Computed values

Q: What does RPA@PBEsol give for Ta4TiNbFe2 in P4/mmm, #123 (remark: doubtful: it includes the strain energy of another functional's geometry)?
A: The E_form is 0.0 eV atom⁻¹.

Task: estimate the r2SCAN result for NaAuTe2 in C2/m, #12.
Answer: unit-cell parameter a 10.06 Å, lattice parameter b 4.089 Å, lattice parameter c 6.907 Å, mass per unit volume 6.229 g/cm³, nearest-neighbor distance averaged over all atoms 2.822 Å and β angle of the conventional unit cell 116.9 deg

Q: What does LDA give for C4H6O2Se2 in P-1, #2 (on the lattice of C4H6O2S2)?
A: The theoretical minimum direct band gap is 1.680 eV.

Q: What does HSE06+D3(BJ) give for C10H6Cl2AuI4N2 in P-1, #2 (-1% biaxial strain in the (001) plane)?
A: The average volume per atom is 17 Å³/atom.

Task: estimate the TM result for ScAlPAs in I41md.
Answer: average volume per atom 18 Å³/atom

Q: What does r2SCAN give for CoRuNi2 in Pmm2, #25 (Pmm2 order)?
A: The DOS within ~0.4 eV of E_F is 1.168 states/eV per atom, the spin polarization ratio near the Fermi energy is -32.18 % and the max. atomic spin moment m_s is 1.903 μB.

Task: estimate the PBEsol result for Cd2TeSO8 in P-4m2, #115.
Answer: m_e* 0.46 m_e

Q: What does rVV10 give for C14H4S12 in P-1, #2 (-3% biaxial strain in the (001) plane, other dimensions held)?
A: The theoretical energy gap is 0.8 eV.

Q: What does rev-vdW-DF2 give for PdTaF6 in C2/m?
A: The DOS within ~0.2 eV of E_F is 0.773 states/eV per atom.

Task: estimate the r2SCAN+rVV10 result for C4H5N3O2 in P1.
Answer: m_e* 2.47 m_e

Q: What does LDA give for Mo3Au5 in Cmmm, #65 (at 6 GPa)?
A: The DOS within ~0.2 eV of E_F is 1.132 states/eV per atom.

Task: estimate the PBEsol result for Ge4SeTe3 in Pm (remark: doubtful: the gap is so narrow that the bands may be inverted).
Answer: hole effective mass m_h* harmonically averaged over directions 0.080 m_e